Computed values

[PET-OMat-S (machine-learned potential)] Mg2Au4Se5S3 [P1]: K0 = 51 GPa
[r2SCAN] Ga3AlP2Sb2 [Cmm2], +3% uniaxial strain along [001] (remark: without LO-TO splitting): highest Γ-point phonon frequency = 383 cm⁻¹
[r2SCAN] Cu2CdZrS2Se2 [Fmm2]: lowest ω_opt(Γ) (< 0 if imaginary) = 50.82 cm⁻¹
[r2SCAN] CaZn [Pm-3m]: electron-phonon interaction constant lambda = 0.436, 300 K electron mean free path = 7.559 nm